Calculated properties

- Ta2MnPd9 [I4/mmm], +1.2% uniaxial strain along [100]: PBEsol (remark: not the ground state) density of states within about 0.4 eV of the Fermi level 0.528 states/eV per atom, spin polarisation near the Fermi level 5.05 %, largest spin moment on one atom 4.195 μB, energy relative to the unstrained cell 1.696 meV/atom, uniaxial stress, positive in tension 3.007 GPa
- Zr2AlO5 [Cmcm]: PBEsol density of states within about 0.4 eV of the Fermi level 0.260 states/eV per atom
- In3NAsSb [Cm]: LDA density of states within about 0.4 eV of the Fermi level 0.202 states/eV per atom
- TiNb2Ru4Al [R-3m], R-3m order with 100% unlike pairs: HSE06 density of states within about 0.4 eV of the Fermi level 0.288 states/eV per atom